1. orthorhombic Sr<sub>3</sub>Ga<sub>2</sub>SnGe [No. 44]: PBEsol ΔE<sub>f</sub> -0.62 eV per atom
2. Y2InGaAl3Sb7 [Cm]: r2SCAN ΔE<sub>f</sub> -0.36 eV per atom
3. orthorhombic PtGe<sub>2</sub>SeTe<sub>2</sub> [No. 44]: LDA (remark: doubtful: it includes the strain energy of another functional's geometry) ΔE<sub>f</sub> 0.04 eV per atom
4. monoclinic InAl<sub>2</sub>NSb<sub>2</sub> [No. 8]: LDA ΔE<sub>f</sub> -0.36 eV per atom
5. rhombohedral Ba<sub>2</sub>IrAl [No. 160]: r2SCAN ΔE<sub>f</sub> -0.43 eV per atom
6. monoclinic ordered Sn<sub>0.375</sub>Ge<sub>0.625</sub>Se [No. 8], Cm site ordering, fraction of unlike pairs = 25%: r2SCAN (remark: doubtful: it includes the strain energy of another functional's geometry) ΔE<sub>f</sub> -0.28 eV per atom
7. monoclinic C<sub>2</sub>H<sub>8</sub>AtN [No. 12]: PET-MAD-S 1.6+D3(BJ) (machine-learned potential) (remark: doubtful: it relaxed to a cell whose proportions differ from the given one's by over 8%) ΔE<sub>f</sub> -0.28 eV per atom
8. trigonal LaGeTeO<sub>6</sub> [No. 149]: WC (remark: doubtful: it includes the strain energy of another functional's geometry) ΔE<sub>f</sub> -1.96 eV per atom